DFT results

[rev-vdW-DF2] CuI* → Cu* + I* on θ-CuAl2(001) (Al-terminated) with 6.8 CH3/nm² preadsorbed, in-plane cell area 1.46 nm² (remark: this method missed its lab check on clean surfaces' barriers; the surface itself rearranges; the layer rearranges into a higher form than its reference, and a lower one may exist; an adsorbed atom has sunk below the surface; no saddle, as the path falls straight to the products): maximum energy along the proposed path relative to the separately adsorbed products = 0.25 eV
[HSE06 ΔSCF on r²SCAN+rVV10 geometries] pristine monoclinic ZrO2(-111), F atom (bonded to C; F-C 1.36 Å) of intact adsorbed hexafluorobutadiene, adsorbed at a surface density of 0.75 × 10¹⁴ per cm² (remark: its lab check passed, but had no case like this; at best metastable, as a reacted form is lower): BE(F 1s) relative to E_vac of the surface prior to adsorption (single-line experimental calibration) = 691.79 eV
[r²SCAN+rVV10//rev-vdW-DF2] Cl loss from adsorbed NiCl2 to give NiCl* and Cl* on the Al/Ni termination of NiAl(110) after preadsorption of 3.2 CH3CH(CH2)CH3/nm², in-plane cell area 0.94 nm² (remark: the same calculation in rev-vdW-DF2 missed its lab check on clean surfaces' barriers; it may split as it lands): Ea from the adsorbed reactant = 0.33 eV
[r²SCAN+rVV10] Si2Cl6 adsorbate on the (110) face of chlorinated rutile TiO2, 2.6 terminal Cl/nm² and 2.6 bridging Cl/nm², associative (non-dissociative) adsorption at 0.87 nm⁻²: d_min(Cl_ads-Ti_surf) = 3.19 Å, largest Δr(Si–Cl) upon adsorption = 0.031 Å, maximum adsorption-induced Si–Si bond length change = 0.005 Å
[r²SCAN molecular dynamics] fluorinated monoclinic HfO2(-111), with 18.3 F per nm², after adding 3.1 HF per nm², one impact of a neutral 25 eV Ar atom, incident along the normal, on a line that passes 1.60 Å from F 2.5 Å below the top and 0.76 Å from F 3.6 Å below the top, slab at 0 K, depths below the host's highest atom, negative above it (remark: the total energy wasn't well conserved; one trajectory, not a mean): ΔE_pot(t = 36.8 fs) = 2.20 eV, ΔE_pot(t = 43 fs) = 6.17 eV, ΔE_pot(t = 48.4 fs) = 9.08 eV, ΔE_pot(t = 88.4 fs) = 11.64 eV, ΔE_pot(t = 185.9 fs) = 9.39 eV, ΔE_pot(t = 286.4 fs) = 8.07 eV
[RPBE//rev-vdW-DF2] CHNH* → CNH* + H* on the Al-terminated Ni2Al3(10-11) surface: Ea from the adsorbed reactant = 2.07 eV
[HISS] an As vacancy with added O near the interface of Al2O3 on Ga-terminated GaAs(001), 1.7 Å into the GaAs from interface 1, the upper cation-terminated (001) face of GaAs against Al2O3 (remark: one site in one model; includes a wider rearrangement of the stack; not checked against measurements): energy required to remove the O atom to a free neutral atom at fixed defect charge -1 = 5.53 eV
[rev-vdW-DF2//r²SCAN+rVV10] adsorbate-free Pt(111), reaction F* + SiMe3* → SiMe3F (ligand's removal by a reducing agent's fragment; following SiMe3F → SiMe3* + F*; the grafted Si is bonded to one Pt of the surface), A = 1.07 nm² per surface cell (remark: not checked against measurements; its electronic state is in doubt): reaction barrier = 0.43 eV, barrier for the back reaction of the adsorbed products = 1.36 eV, ΔE‡_overall, largest rise from any state to a subsequent one, desorption step included = 0.43 eV
[HSE06-D3(BJ)//r²SCAN+rVV10] α-quartz SiO2(0001) with 9.7 geminal silanol groups per nm², reaction O-H* + SiH3(NiPr2) → O-SiH3* + HNiPr2 (first ligand exchange), A = 1.44 nm² per surface cell (remark: r2SCAN+rVV10 missed its lab check on barriers; the saddle covers only part of the step): activation energy with respect to the adsorbed reactant = 0.24 eV, transition-state energy relative to the separated reactants = -0.42 eV, barrier for the back reaction of the adsorbed products = 0.48 eV, ΔE‡_overall, largest rise from any state to a subsequent one, desorption step included = 0.31 eV
[RPA@PBEsol//r²SCAN+rVV10] initially bare rutile SnO2(110), after replacing 1.6 O per nm² by 2 F each, reaction O(surface) + 2 HF(g) → 2 F(surface) + H2O(g), 1.29 nm² cell (remark: not checked against measurements; sensitive to the slab's thickness): mean energy of reaction for building up this coverage from zero = -1.92 eV
[RPBE on rescaled rev-vdW-DF2 geometries] substitutional Mg at the Ni site 3.3 Å below the Ni/Si-terminated NiSi(010) surface, indexed with b < a < c (remark: the same calculation in rev-vdW-DF2 missed its lab check on pure metals): E_f(Mg_Ni) vs. solid Mg and FM bulk Ni = 2.35 eV, impurity segregation energy, E(this site) − E(same site type 5.0 Å deep) = -0.11 eV
[rev-vdW-DF2] SiHI2 adsorbed on Si-terminated C54-TiSi2(111) precovered with 3.9 (Cp) per nm², 1.82 nm² cell (remark: this method missed its lab check on clean surfaces; the layer rearranges into a higher form than its reference, and a lower one may exist; an adsorbed state may be short-lived; the layer has a lower arrangement that the search missed; the clean surface's cell may differ in width): change in adsorption energy relative to the clean surface (positive = weaker binding) = 1.32 eV
[RPBE on r²SCAN geometries] hexagonal titanium (space group P6_3/mmc, #194), Ru impurity (remark: the same calculation in r2SCAN missed its lab check on differences between solutes; this route is in doubt): equilibrium Ea for diffusion via vacancies, from the ground-state site = 2.53 eV
[PBEsol ΔSCF on r²SCAN geometries] 4H-SiC (space group P63mc), F on C's site next to a vacancy of Si, 4H polytype, charge -3, on the Si site with 4 C at 1.88 to 1.89 Å and the C site with 4 Si at 1.88 to 1.90 Å, atom: Si with 1 F at 1.62 Å and 3 C at 1.83 to 1.88 Å, 1.6 Å from the defect (remark: such values missed their lab check; the frozen core may make Si's shifts 10 to 20% too large): Si 2p binding energy shift with respect to the corresponding site in the pristine bulk = -0.29 eV, Si 2p binding energy minus its site-averaged value in the defect-free lattice = -0.31 eV
[DFT (r2SCAN)] F-decorated O vacancy near the interface of amorphous HfO2 on amorphous Al2O3, within non-crystalline HfO2, 0.9 Å from interface no. 1 (remark: one site in one model; not checked against measurements): Eb(F) at EF = EC of a-HfO2 (vs. free F atom, Eb > 0 means bound) = 5.42 eV
[hybrid DFT (HSE06)] wurtzite aluminium nitride (space group P6_3mc, #186), pair made of germanium replacing aluminum and a vacant aluminum site (GeAl–VAl), charge +1, spin 3/2, about Cs symmetry, nucleus: Al with 4 N at 1.87 to 1.88 Å, 1.88 Å from the atom with the most spin, mean of 2 alike (remark: the isotropic part lacks core polarization): ²⁷Al isotropic hyperfine coupling constant = -9.43 MHz, ²⁷Al dipolar hyperfine coupling b (A∥ = a_iso + 2b) = 0.43 MHz
[ωB97X-D3(BJ)] gas-phase oxidative addition TaHCp2 + H2O → TaH2Cp2(OH): first reactant's Hirshfeld charge on tantalum = 0.24 e, internuclear distance of the reacting O–H bond in the second reactant = 0.96 Å, Mayer bond index for the O-H bond that reacts in the second reactant = 1.00, net atomic charge of O in the second reactant from Hirshfeld analysis = -0.33 e
[DFT (r2SCAN)] H-decorated O vacancy near the interface of amorphous Al2O3 on amorphous InGaZn4O7, within non-crystalline Al2O3, 0.4 Å from interface no. 2 (remark: one site in one model; the passivant doesn't stay bonded at the defect; this method missed its lab check): harmonic wavenumber of the O-H stretching vibration for charge state +3 = 3115 cm-1, anharmonic O–H stretching frequency, charge state +3 = 2749 cm-1, harmonic O-D stretch wavenumber at charge state +3 = 2268 cm-1, anharmonic O–D stretching-mode wavenumber (q = +3) = 2078 cm-1
[LAK on r²SCAN geometries] a-GaZnO (Ga:Zn = 1:2), O atom (bonded to 1 Ga and 3 Zn; 3.04 Å from the defect) at an O vacancy holding one H (charge -1; as H on metal; the missing O was bonded to 1 Ga and 3 Zn; nearest metals Ga at 1.8 Å, Zn at 2.1 Å, Zn at 2.2 Å, Zn at 2.8 Å and Zn at 3.2 Å) (remark: such values missed their lab check; a learned potential made the glass; metals trap two of the electrons, and in HSE06 such forms are almost never as stable as charge +1): electric quadrupole coupling constant C_Q of the O-17 nucleus = -1.89 MHz
[transition-state theory on PBEsol] single Ir adatom at an A step (with a square microfacet) of Pd(111) (remark: the same calculation in r2SCAN+rVV10 missed its lab check on barriers; the adatom is metastable, as it's lower once it enters or rearranges the surface; functionals disagree on its spin): step-down hop rate per path at 25 °C = 0.0029 s⁻¹, step-down hop rate per path at 100 °C = 2.8 s⁻¹, step-down hop rate per path at 250 °C = 7000 s⁻¹, step-down hop rate per path at 400 °C = 530000 s⁻¹
[DFT (r2SCAN)] a-GaZnO (Ga:Zn = 5:1), O atom (bonded to 1 Ga and 2 Zn; 3.17 Å from the defect) at an O vacancy with one H 2.1 Å away (charge -1; as H on metal; the missing O was bonded to 3 Ga; the metals nearest to the vacant site are Ga at 1.5 Å, Ga at 1.6 Å, Ga at 2.1 Å, Ga at 3.2 Å and Zn at 3.3 Å) (remark: such values missed their lab check; a learned potential made the glass; metals trap two of the electrons): electric quadrupole coupling constant C_Q of the O-17 nucleus = 5.10 MHz, ηQ = 0.75
[DFT (r2SCAN)] interstitial Ag atom in Si-rich hydrogenated amorphous silicon nitride (a-SiN:H) containing 13 at.% H, defect charge 0, energetically preferred site of each cell, arithmetic mean over cells (remark: not checked against measurements; the glass is a bond-switching model; the guest binds to a flaw of the glass in some cells): heat of solution relative to bulk Ag = 1.93 eV, solution energy referenced to the isolated Ag atom = -0.94 eV
[optB88-vdW//rev-vdW-DF2] the reaction MoOCl3* → MoOCl2* + Cl* on Si-terminated Mo3Si(110) precovered with 17.7 Si per nm², 1.35 nm² cell (remark: the same calculation in rev-vdW-DF2 missed its lab check on clean surfaces' barriers; the surface itself rearranges; an adsorbed state may be short-lived; the layer rearranges into a higher form than its reference, and a lower one may exist; the search may have missed a lower arrangement of the layer; only an estimate, as no saddle converged): Ea from the adsorbed reactant = 0.03 eV
[DFT (r2SCAN)] monoclinic indium gallium zinc oxide (space group P2/m, #10), pair made of tungsten replacing indium and a zinc antisite on the gallium site (WIn–ZnGa), ordered-cation cell, In site, coordination number 6 (O), d_avg = 2.19 Å, M = 1 μB (q = +1), M = 2 μB (q = 0), metastable at q = +1 (remark: one charge would lose its carrier to a band; such barriers missed their lab check, and real ones can be far lower): classical electron capture barrier at charge +1 from the configuration coordinate diagram = 0.37 eV, classical h⁺ capture barrier (CCD curve crossing, q_initial = 0) = 0.52 eV
[DFT (r2SCAN)] an O vacancy near the interface of orthorhombic HfO2(100) on amorphous SiO2, 5.7 Å into the amorphous SiO2 from interface 1, at a site bonded to 2 Si, Fermi level at the VBM of orthorhombic HfO2, against O2 molecules (remark: one site in one model; not checked against measurements): ΔEf, charge state 0 = 5.61 eV
[ωB97M-V//ωB97X-D3(BJ)] gas-phase ligand exchange Ru(EtCp)(dmpd) + AlCl3 → Ru(EtCp)Cl + Al(dmpd)Cl2, dmpd: 2,4-dimethylpentadienyl (remark: not checked against measurements): TS enthalpy at 298 K relative to separated reactants (singlet pathway, step 1 of 2) = -36.7 kJ/mol
[HSE06 on r²SCAN+rVV10 geometries] polar orthorhombic (Pca21) Hf0.5Zr0.5O2 with Ba on 3.12% of the cation sites and compensating vacancies on 1.56% of the O sites, clamped to the polar phase's (111) plane at +3% biaxial strain, in its own lowest orientation, one quasi-random Zr16Hf15BaO63 cell (remark: not checked against measurements): HOMO energy relative to the polar Pca2_1 film, anion-aligned = 0.00 eV, CBM position referenced to the CBM of the polar Pca21 film, using anion alignment = 0.00 eV
[ωB97M-V/SMD//B3LYP-D4] aqueous hydrolysis of the Si-N bond of Si(OSiH3)3-NHSiH3 (SiON cluster model) assisted by NH3, microsolvated by 3 extra waters, 1 mol/L etchant, associative route (remark: this method missed its lab check): Gibbs free energy of the fourth transition state (Si-N bond cleavage) relative to the separated reactants at 25 °C = 29.9 kJ/mol, Gibbs energy ΔG of the post-reactive complex relative to the reactants at infinite separation (25 °C) = -2.7 kJ/mol
[LDA on r²SCAN+rVV10 geometries] short-circuited TiN(111)/ZrO2(001)/TiN(111) capacitor with a polar Pca2_1 film and Ti-terminated electrodes, 8 cation planes thick, rock-salt TiN strained to fit the film, abrupt single-domain model, polarization counted from cubic fluorite, with 1/2 O removed and 1/2 N added for each outermost cation at its top interface, polarized away from the top interface (remark: not checked against measurements; includes any change in the interface's reconstruction): energy change from the stoichiometric interface (relative to O2 and N2 at 0 K, uncorrected) = 2.09 eV per O replaced
[DFT (r2SCAN)] amorphous In-Ga-Zn oxide (In:Ga:Zn = 1:4:1), Ga atom (with a share of the trapped electrons; neighbours O at 1.91, 1.92 and 1.95 Å; nearest metal Zn at 2.41 Å; 1.73 Å from the defect) at an O vacancy holding one H (charge -1; as H on metal; the missing O was bonded to 2 Ga and 1 Zn; nearest metals Zn at 1.6 Å, Ga at 1.7 Å, Ga at 1.9 Å, Ga at 3.2 Å and Ga at 3.2 Å) (remark: not checked against measurements; a learned potential made the glass; metals trap two of the electrons, and in HSE06 such forms are almost never as stable as charge +1; without the cell's charged background, about 0.2 eV higher per unit of positive charge; with the core hole its sign may differ): initial-state contribution to the Ga 1s binding energy shift from the average over Ga atoms in the defect-free film = 0.02 eV, initial-state chemical shift of the Ga 1s XPS binding energy from the same atom's defect-free value = -0.38 eV
[DFT (r2SCAN)] a-InGaO (In:Ga = 3:1), 14 O atoms (those within 4 Å of the defect) at an O vacancy holding one H (charge +1; as H on metal; the missing O was bonded to 4 In; nearest metals In at 2.0 Å, In at 2.2 Å, In at 2.4 Å, In at 2.6 Å and In at 3.3 Å) (remark: not checked against measurements; a learned potential made the glass; without the cell's charged background, about 0.2 eV higher per unit of positive charge): average initial-state O 1s BE shift vs. the same atoms in the defect-free cell = 0.16 eV
[HSE06 on r²SCAN+rVV10 geometries] La-doped polar orthorhombic HfO2 (Pca2₁) with La on 6.25% of cation sites and charge-compensating vacancies on 1.56% of O sites, (001) film with εxx = εyy = 0% in the film plane, one Hf30La2O63 SQS supercell, homogeneous reversal via space group Pbcm, O atoms traversing the cation planes (remark: not checked against measurements): ΔEsw (switching barrier) = 180.8 meV per formula unit